Within PET-OMat-S (machine-learned potential), InZr₆Hf (P6̄m2) is found to have a heat of formation of -0.1 eV/atom.